Simulation summary

MFM capacitor at V = 0 (film: Pca21 Hf$_{0.5}$Zr$_{0.5}$O$_2$ (001), both electrodes: Mo (110)), 8 cation layers thick, ordered alloy, bcc Mo strained to match the film, abrupt single-domain model, polarization referenced to cubic fluorite, top interface with all outermost cations replaced by La and 1/2 O removed per outermost cation, polarization pointing toward that interface by r²SCAN+rVV10 (remark: not checked against measurements) → top-contact Schottky barrier for electrons minus that of the stoichiometric contact -0.01 eV